Computed values

Q: What does r²SCAN+SOC give for B2 RuAl (Pm-3m) (-1.2% uniaxial strain along [001])?
A: The resistivity times mean free path, ρλ (in the basal plane) is 5.740 10⁻¹⁶ Ω m², the resistivity times mean free path, ρλ (along c) is 5.515 10⁻¹⁶ Ω m², the energy relative to the unstrained cell is 1.573 meV/atom and the uniaxial stress, positive in tension is -3.144 GPa.

Task: estimate the DFT (r2SCAN) result for RbHS (P2$_1$/m).
Answer: volume 26.6 Å³ per atom

Task: estimate the DFT (PBEsol) result for Ba$_2$CaMgZn$_2$Se$_6$ (C2/m).
Answer: volume 25.4 Å³ per atom

Q: What does DFT (PBEsol) give for MoMgZn$_2$ (P4/mmm) (remark: without LO-TO splitting)?
A: The top optical phonon is 246 cm⁻¹.

Task: estimate the DFT (r2SCAN) result for CdBe$_7$S$_5$Se$_3$ (P3m1) (+0.5% biaxial strain in the (0001) plane).
Answer: theoretical smallest direct gap 2.469 eV

Task: estimate the DFT (r2SCAN) result for Li$_2$Bi$_2$O$_2$SSe (P4mm).
Answer: theoretical smallest direct gap 1.919 eV

Task: estimate the PET-OMat-S (machine-learned potential) result for Cu$_2$In (Fd-3m) (remark: without LO-TO splitting).
Answer: top optical phonon 287 cm⁻¹

Task: estimate the DFT (PBEsol) result for KRhTe$_2$ (P-3m1) (remark: doubtful).
Answer: static permittivity 17.1

Task: estimate the DFT (r2SCAN) result for cubic BiIrTi6 (Pm-3) (under biaxial strain of +1.5% in the (001) plane).
Answer: density 8.295 g/cm³, mean distance to the nearest neighbour 2.529 Å, shortest distance from Ti to its first shell of neighbours 2.377 Å, longest distance from Ti to its first shell of neighbours 2.454 Å and strain normal to the (001) plane -1.147 %

Task: estimate the r²SCAN+SOC result for SrLa$_2$Se$_3$ (P-3m1).
Answer: energy of formation -2.28 eV per atom

Task: estimate the SevenNet-0 (machine-learned potential) result for CsCaCO$_3$F (P-6m2) (remark: without LO-TO splitting).
Answer: top optical phonon 1409 cm⁻¹

Q: What does DFT (r2SCAN) give for BaWSe$_4$ (I4$_1$/a) (remark: without LO-TO splitting)?
A: The top optical phonon is 320 cm⁻¹.

Task: estimate the DFT (PBEsol) result for Ge$_3$Si$_2$C$_3$ (Fmm2) (remark: doubtful: the gap is so narrow that the bands may be crossed or inverted).
Answer: theoretical band gap 0.13 eV

Task: estimate the DFT (PBEsol) result for Mg2Au4Se3S5 (P1).
Answer: volume 19.9 Å³ per atom

Task: estimate the DFT (r2SCAN) result for HfZr$_2$Au (P4/mmm).
Answer: volume 21.3 Å³ per atom

Q: What does vdW-DF-cx give for BaCdSn (P6$_3$mc)?
A: The density of states within about 0.2 eV of the Fermi level is 0.073 states/eV per atom.